First-principles data

tetragonal AlGaAs₂(112) [zincblende (110)] deposited on tetragonal InGaP₂(100) [zincblende (110)], lattice match 4 by r²SCAN+rVV10 with dielectric-dependent hybrid r²SCAN band edges (remark: not checked against measurements) -> valence band offset of AlGaAs₂ with respect to InGaP₂ 0.07 eV, conduction band offset of AlGaAs₂ with respect to InGaP₂ 0.03 eV
ZrGe in contact with H-terminated diamond(001) by r2SCAN -> interface energy per unit area 1.66 J/m²
orthorhombic WP₂(010)/cubic K₃AuO(110) junction by r²SCAN+rVV10 -> minimum distance across the interface d_min 3.29 Å, interface dipole potential 2.98 eV
amorphous SiO2/largely crystalline HfO2 with an oxide layer of 50% Dy and 50% Ra, at 3.6×10¹⁴ cations/cm² by r2SCAN (remark: a learned potential made the glass; this method failed its lab check) -> Vth shift -0.518 V, additional thickness 1.606 Å, ΔE per cation vs. crystalline oxide -0.859 eV
film of Ta₀.₆Si₀.₄O₂.₃ on In₂AsP by dielectric-dependent PBE0 (remark: a learned potential made the glass; this method failed its lab check) -> calculated band gap of the dielectric 6.378 eV
Pd2As on Si(111) by r2SCAN -> interface energy per unit area -0.46 J/m²
cubic Pd(100)/TiSi₂(010) (Cmcm) junction by r²SCAN+rVV10 -> ideal work of separation (W_sep) 4.72 J/m², minimum distance across the interface d_min 2.33 Å, contact potential difference (CPD) -0.14 eV
Lu in contact with InAlAs₂(110) by r2SCAN -> interface energy per unit area -2.49 J/m²
orthorhombic SrBi₂Ta₂O₉(110)/trigonal Ba₃MgNb₂O₉(10-12) junction by r²SCAN+rVV10 -> ideal work of separation (W_sep) 1.73 J/m², minimum distance across the interface d_min 1.99 Å, interface dipole potential 0.19 eV
cubic ZnGa₂O₄(100)/cubic Pd(100) junction by r²SCAN+rVV10 (remark: this method missed its lab check) -> out-of-plane optical permittivity ε∞,⊥ of the film 3.89
cubic LaRu₂(110)/orthorhombic Au₂O₃(010) junction by r²SCAN+rVV10 (remark: this method failed a lab check: work of separation) -> ideal work of separation (W_sep) 4.83 J/m²
Sn in contact with AlGaAs₂(001) by r2SCAN -> interface energy per unit area 0.45 J/m²
tetragonal MgSiAs₂(110) deposited on tetragonal CuAlSe₂(110) by r²SCAN+rVV10 with dielectric-dependent hybrid r²SCAN band edges (remark: this method missed its lab check) -> valence band offset of MgSiAs₂ with respect to CuAlSe₂ 0.09 eV, conduction band offset of MgSiAs₂ with respect to CuAlSe₂ -0.49 eV
junction between Sr₀.₅Pb₀.₅Zr₀.₅Sn₀.₅O₃ and SrZrO₃ on a (001) KTaO₃ substrate by a dielectric-dependent hybrid + SOC (remark: this method failed a lab check: barrier for electrons) -> conduction band offset of SrZrO₃ with respect to Sr₀.₅Pb₀.₅Zr₀.₅Sn₀.₅O₃ 0.636 eV
junction between Sr₀.₅Pb₀.₅SnO₃ and SrSn₀.₅Ti₀.₅O₃ on a (001) Sr₀.₅Pb₀.₅SnO₃ substrate by a dielectric-dependent hybrid + SOC -> valence band offset of Sr₀.₅Pb₀.₅SnO₃ with respect to SrSn₀.₅Ti₀.₅O₃ 0.661 eV, calculated band gap Eg of Sr₀.₅Pb₀.₅SnO₃ 3.290 eV, calculated band gap Eg of SrSn₀.₅Ti₀.₅O₃ 4.936 eV
HfNI/In2Se3-tet heterobilayer by r²SCAN+rVV10 with HSE06 band edges (remark: this method failed a lab check: barrier for holes) -> valence band offset of In₂Se₃-tet with respect to HfNI -0.248 eV